Simulation summary

According to HSE06 ΔSCF on r2SCAN+rVV10 geometries, a Si atom (in C3H9Si; bonded to 3 C, and to O of the surface) of the adsorbed product of the step O-H* + SiMe3(NMe2) → O-SiMe3* + HNMe2 on α-quartz SiO2(10-10) with 7.6 vicinal silanols per nm² (adsorbate coverage of 0.76 per nm²) (remark: its lab check passed, but had no case like this; the product may have lower forms) has a Si 2p3/2 BE (vs. E$_{vac}$ of the adsorbate-free surface, one-point calibration to experiment) of 106.58 eV and a Si 2p3/2 BE shift from the substrate signal of -2.25 eV.
At the PBEsol ΔSCF on r2SCAN+rVV10 geometries level, a surface Si atom (bonded to 3 Si, and to O of the adsorbate; 0.3 Å below the adsorbate-free surface's top heavy atom; one of 2 alike) beside reacted H2O2 (split into 2 × OH (on Si)) on bare Si(100), with buckled dimers (p(2×2)) (coverage 0.85 per nm²) (remark: other products may be lower) shows a Si 2p3/2 BE (vs. E$_{vac}$ of the adsorbate-free surface, one-point calibration to experiment) of 104.96 eV and a Si 2p3/2 BE shift from the substrate signal of 0.62 eV.